Calculated properties

Crystal, Symmetry, Case, Theory, Remark, Result
the aqueous cleavage of the Si-O bond of SiF3-OH by acid hydrolysis with H3O⁺, -, "3 further explicit waters, etchant at 1 mol/L, associative path", ωB97M-V/C-PCM//B3LYP-D4, "this method missed its lab check; probably too high, as the hydronium must stay beside the bond", Gibbs energy of the product complex relative to the separated reactants (25 °C) 41.2 kJ/mol
non-crystalline InGaZnO4, -, "O atom (bonded to 1 In, 2 Ga and 1 Zn; 3.50 Å from the defect) at interstitial H (charge +1; as a hydroxyl; nearest metals In at 2.5 Å, In at 2.7 Å, Ga at 2.7 Å, Ga at 2.9 Å and In at 3.1 Å)", HSE06 on r2SCAN geometries, such values missed their lab check; a learned potential made the glass, quadrupole coupling C_Q of ¹⁷O 2.50 MHz
the gas-phase dissociation ZrH2F2⁻ → ZrH2F⁻ + F, -, -, ωB97M-V//ωB97X-D3(BJ), not checked against measurements; a ground state's spin is unsure, dissociation energy at 0 K 6.96 eV
ordered Hf0.5Zr0.5O2, "Pc, No. 7", "C-Al pair (C_O–Al_Zr), ordered alloy, lowest-energy configuration for each charge state", DFT (r2SCAN), the supercell may bias an open shell's anisotropy; not checked against measurements, slope of the formation energy with tensile biaxial strain in the (001) plane (charge 0) 13 meV/%; slope of the formation energy with tensile strain under uniaxial stress along [100] (charge 0) 35 meV/%
reaction ZrCl* → Zr* + Cl* on Si-terminated ZrSi2(021) (axes c < a < b), -, -, optB88-vdW//rev-vdW-DF2, the same calculation in rev-vdW-DF2 missed its lab check, activation barrier from the adsorbed reactant 1.37 eV
"SiH4 adsorbed on the Si-precovered (2.6 nm⁻²), Ni/Si-terminated (111) surface of NiSi", -, 1.16 nm² of surface per periodic cell, rev-vdW-DF2, -, net Bader charge on the adsorbate -0.02 e; work function change on adsorption -0.05 eV; highest harmonic wavenumber of the adsorbate 2177 cm-1
reaction Mo(PhMe)2(g) + 22 (CH3)2NNH2(g) → Mo(s) + 22 HN(CH3)2(g) + 14 HCN(g) + 8 NH3(g), -, -, optB88-vdW//rev-vdW-DF2, "this method missed its lab check, putting depositions too far uphill", electronic reaction energy -4.65 eV; reaction free energy with each gas at 1 bar (200 °C) -23.22 eV; reaction free energy with each gas at 1 bar (300 °C) -26.74 eV; reaction free energy with each gas at 1 bar (400 °C) -30.26 eV
La-doped wurtzite GaN with La on 16.7% of cation sites, -, "(0001) film, equibiaxial strain +1%, one SQS realization (Ga40La8N48), single polarization domain", r2SCAN+rVV10, not checked against measurements, "piezoelectric constant e33 1.04 C/m²; piezoelectric constant e31 -0.45 C/m²; piezoelectric constant e15 -0.41 C/m²; piezoelectric constant e31,f of a clamped film -0.81 C/m²"
elementary step SiH2F2* → SiHF2* + H* on the Ru/Si-terminated (110) surface of RuSi in the CsCl structure type, -, -, RPBE//rev-vdW-DF2, not checked against measurements, reaction energy (each species adsorbed separately) 0.05 eV
fluorite-type CoSi2(111)/C (8.2 nm⁻²)/CoSi2(111) junction with both leads Si-terminated, -, "stack given from the bottom upwards, close-packed rows parallel, two leads in alignment", DFT (r2SCAN), this method missed its lab check; an idealized interface, work of separation (at the weakest cut) 2.79 J/m²
crystalline germanium (Fd-3m) doped to 1.4×10²¹ cm⁻³ with substitutional aluminum (3.12 atomic percent), -, "neutral dopants in a periodic supercell, undoped r2SCAN lattice parameters, without SOC, CBM taken at L", HSE06 on r2SCAN geometries, not checked against measurements, "band velocity relative to the undoped band's (corrected for the array's band folding, at the Fermi surface) 0.99; spectral weight kept by the unfolded band (at the Fermi surface) 93 %; share of the band on Al (at the Fermi surface) 3.1 %; share of the band on the replaced atom before doping (at the Fermi surface) 3.1 %"
otherwise H-covered Si(111), -, "reaction SiCl4(g) → SiCl3* + Cl* (dissociative adsorption) at two neighbouring top atoms (bare Si and bare Si), 1.15 nm² cell", r2SCAN+rVV10, this method missed its lab check on barriers, activation barrier (from the adsorbed state) 0.55 eV; transition-state energy (relative to the separated reactants) 0.20 eV; reverse barrier 2.79 eV; overall barrier (largest rise from any state to a later one) 0.55 eV
the reaction Ti(CH3CH(CH3)O)2(NH2)* → Ti(CH3CH(CH3)O)2(NH)* + H* on N/Ti-terminated TiN(100), -, -, r2SCAN+rVV10//rev-vdW-DF2, the same calculation in rev-vdW-DF2 missed its lab check, activation barrier from the adsorbed reactant 0.99 eV
gas-phase reaction Se(SiMe3)2 → Se(SiMe3) + SiMe3, -, -, PBE0-D3(BJ), -, bond dissociation enthalpy at 298 K 338.6 kJ/mol; reaction entropy at 298 K and 1 bar 187 J/(mol K)
amorphous oxide with a metal composition of In:Ga:Zn = 2:1:1, -, "In atom (bonded to 7 O; 3.66 Å from the defect) at an O vacancy holding one H (charge +1; as H on metal; the missing O was bonded to 3 In and 1 Zn; nearest metals In at 1.9 Å, In at 2.2 Å, In at 2.3 Å, Ga at 3.5 Å and Zn at 3.5 Å)", LAK on r2SCAN geometries, "such values missed their lab check, which had only other elements; a learned potential made the glass; includes a lasting rearrangement of the glass", quadrupole coupling C_Q of ¹¹⁵In -102 MHz
adlayer of cod on Al-terminated θ-CuAl2(001), -, "1.46 nm² cell, cod: 1,5-cyclooctadiene", rev-vdW-DF2, "the surface itself rearranges; a forced packing, past saturation", work function (4.1 per nm²) 4.22 eV; mean Bader charge per adsorbate (4.1 per nm²) -1.27 e; work function (4.8 per nm²) 4.10 eV; mean Bader charge per adsorbate (4.8 per nm²) -1.31 e
4H-SiC(0001) with bilayer steps and an adsorbed H layer, -, "reaction H* + H* → H2(g) (recombinative desorption) at an atom of a step's edge and a top atom bonded to it (C-H and Si-H), cell cross-section 2.62 nm² parallel to the surface", r2SCAN+rVV10, -, zero-point correction to the activation barrier -0.15 eV; zero-point correction to the reaction energy (to the separated products) -0.26 eV
unsupported (10-10) nanosheet of 6 cation layers taken from the wurtzite polymorph of GaN (P6_3mc), -, "εxx = εyy = -2%, clean slab", PBEsol on r2SCAN+rVV10 geometries, not checked against measurements, "surface energy (mean of both faces, relative to the equally strained crystal) 1.90 J/m2; energy relative to the bulk wurtzite (P63mc) phase without strain 334.8 meV per cation; energy of the equally strained crystal that it was cut from relative to the bulk wurtzite (P63mc) phase without strain 20.8 meV per cation; magnitude of the difference between its faces' vacuum levels 0.00 eV"
the gas-phase ion-pair formation e⁻ + RuO2Cl2 → RuOCl2⁺ + O⁻ + e⁻, -, -, CCSD(T)//ωB97X-D3(BJ), not checked against measurements; some of this molecule's thresholds have a large triples correction, thermochemical threshold energy at 0 K 12.30 eV
electron-impact fragmentation of TiF2(OH)2 gas into the cation TiF(OH)2⁺ and the atomic anion F⁻, -, -, PBE0-D3(BJ)//ωB97X-D3(BJ), not checked against measurements, thermochemical threshold energy at 0 K 10.36 eV
"benzaldehyde adsorbed on diamond(100)-(2×1), with one H on each dimer atom", -, "molecular adsorption, coverage 0.99 nm⁻²", HSE06-D3//r2SCAN+rVV10, not checked against measurements, adsorption energy (negative if bound) -0.55 eV
splitting of adsorbed O2 into 2 adsorbed oxygen atoms on the rhodium (111) surface carrying 3.0 CH2CHCH2 species per square nanometer, -, 1.01 nm² of surface per periodic cell, r2SCAN+rVV10//rev-vdW-DF2, the same calculation in rev-vdW-DF2 missed its lab check on clean surfaces' barriers; any barrier to entering the layer is left out; the slab's lower magnetic state isn't used, energy of the transition state relative to the gas-phase reactant -1.78 eV
"fluorinated α-Al2O3(0001), with 10.2 F per nm²", -, "reaction Al(C2H5)3* → Al vacancy + Al(C2H5)3(g) at a top Al atom (originally bonded to 3 F and 3 O), in a rebuilt form of the surface, 1.37 nm² cell", rev-vdW-DF2//r2SCAN+rVV10, "not checked against measurements; a state may be metastable; the starting site has a lower form; the surface has many rebuilt forms, and lower ones may exist", desorption energy of the etch product 2.96 eV
first transition state in the aqueous cleavage of the Si-O bond of Si(OH)3-OZr(OH)3 (a cluster model of a silicate of Zr) by F⁻, -, "3 further explicit waters, etchant at 1 mol/L, associative path; at this point: Si-F forms", ωB97M-V/SMD//B3LYP-D4, -, Si-O Wiberg bond order (bond to the leaving group) 0.62; intrinsic atomic orbital charge on the central Si 1.91 e; intrinsic atomic orbital charge on the leaving O -0.84 e; Si-F Wiberg bond order (forming bond) 0.21
the gas-phase reaction SiF2I2 → SiF2I + I, -, -, a collision-limit estimate on r2SCAN-D4//PBE0-D3(BJ) with Lindemann falloff, not checked against measurements, "log10 of an upper bound on the rate constant in s⁻¹ (300 °C, in 100 Pa of N2) -11.5"
the reaction Ru(acac)3(g) + 3 HCHO(g) → Ru(s) + 27/4 C2H4(g) + 9/2 CO2(g), -, acac: acetylacetonate, ωB97M-V with measured sublimation enthalpies, this method missed its lab check, reaction enthalpy at 298 K -0.15 eV
a-InGaO (In:Ga = 1:1), -, "O atom (bonded to 1 In and 2 Ga; 2.51 Å from the defect) at an O vacancy (charge 0; the missing O was bonded to 2 In and 1 Ga; nearest metals In at 1.6 Å, In at 1.8 Å, Ga at 2.2 Å, Ga at 3.6 Å and Ga at 3.7 Å)", DFT (r2SCAN), such values missed their lab check; a learned potential made the glass, quadrupole coupling C_Q of ¹⁷O 5.01 MHz; field-gradient asymmetry η 0.74
P2* on Ir(211), -, -, optB88-vdW//rev-vdW-DF2, "the same calculation in rev-vdW-DF2 missed its lab check; a pose with a barely broken bond is lower; some starts fell apart, so it may be short-lived", formation energy (against PH3(g) and H2(g)) -3.81 eV
the gas-phase dissociation CF2Br → CFBr + F, -, -, B2GP-PLYP-D3(BJ)//ωB97X-D3(BJ), not checked against measurements, bond dissociation energy at 0 K 4.05 eV
gaseous cyclo[CH(CH(CH3)2)CH2CH2CH(CH3)CH2CH2], -, -, PBE0-D3(BJ), -, dipole moment 0.10 D; HOMO energy -8.00 eV; calculated HOMO-LUMO gap 7.84 eV; zero-point energy 743.6 kJ/mol; standard entropy at 298 K 419 J/(mol K)
perovskite (SrTiO3)_8 containing 5 substitutional Ca at Sr positions, -, "one quasi-random cell, stress-free, space group Pm, pseudocubic axes a ≤ b ≤ c, single domain at 0 K and fixed strain", DFT (PBEsol), "the same calculation in r2SCAN+rVV10 missed its lab check; the perovskite cell's tilts and polarity may come from its cation order; the cell is polar, so this may be a frozen ferroelectric's response; omits the quantum motion that keeps real SrTiO3 non-polar", lowest principal static permittivity 110; middle principal static permittivity 177; highest principal static permittivity 460
individual Cd atom on a free-standing 1H-TaS2 membrane with a single-atom Ta vacancy, -, -, rev-vdW-DF2, the same calculation in r2SCAN+rVV10 missed its lab check, "binding energy (at its deepest site, against the free atom, positive if bound) 2.45 eV; energy relative to bulk Cd (at its deepest site) -1.61 eV; energy relative to an adatom on the pristine sheet (at its deepest site) -1.93 eV"